Computed values

| compound | symmetry | theory | highest polar longitudinal frequency [cm-1] |
|---|---|---|---|
| Zn<sub>2</sub>Ga<sub>2</sub>O<sub>5</sub> | R3m, rhombohedral | DFT (r2SCAN) | 736 |
| GaSi<sub>3</sub>C<sub>3</sub>N | Pm, monoclinic | DFT (r2SCAN) | 972 |
| Ag3CrO4F | P-43m | DFT (r2SCAN) | 919 |
| SrNi(SeO<sub>4</sub>)<sub>2</sub> | R-3, rhombohedral | r2SCAN+U and HSE06 | 914 |
| CaMgTi<sub>2</sub>O<sub>6</sub> | R3, rhombohedral | DFT (r2SCAN) | 786 |
| Sn<sub>2</sub>Sb<sub>2</sub>Te<sub>5</sub> | P-3m1, trigonal | r2SCAN and r2SCAN+rVV10 | 161 |
| Mg<sub>2</sub>ZnBN<sub>3</sub> | P6<sub>3</sub>/mmc, hexagonal | DFT (r2SCAN) | 1868 |
| Sr2CrNbO6 | C2/m | r2SCAN+U and HSE06 | 788 |